| Crystal | Symmetry | Theory | Remark | Energy of mixing from BaO and CaO in the Fm-3m structure [meV/atom] |
|---|---|---|---|---|
| ordered Ba<sub>0.25</sub>Ca<sub>0.75</sub>O | Pm-3m | rigid-ion Morse (force field) | doubtful: the cell and its end members may not have kept one structure | 162.1 |
| ordered Ba<sub>0.75</sub>Ca<sub>0.25</sub>O | Pm-3m | SevenNet-0 (machine-learned potential) | doubtful: the cell and its end members may not have kept one structure | 129.4 |